Task: estimate the PET-OMat-S (machine-learned potential) result for Si-site As in tetragonal HfCoNiSi2 in I-4m2 (1 in 10).
Answer: substitutional energy 0.72 eV

Q: What does GGA-PBE give for the trigonal FeCoNi (11-20) surface in P3m1 (10.0 Å film)?
A: The vacuum work function is 4.80 eV.

Q: What does GGA-PBE give for trigonal MnAs2O6 in P-31m?
A: The largest local magnetic moment (spin contribution) is 4.238 Bohr magnetons.

Task: estimate the r²SCAN result for cubic CoIr3 in Pm-3m.
Answer: electronic DOS in a window of about ±0.4 eV centered on the Fermi energy 1.389 states/eV per atom, Hill shear modulus 207.1 GPa, polycrystalline Young's modulus (Hill) 519.4 GPa, ΔH_mix from the Fm-3m end members Ir and Co 120.0 meV/atom, isotropic Poisson ratio (VRH) 0.254 and aggregate compressional wave velocity V_P 5.638 km/s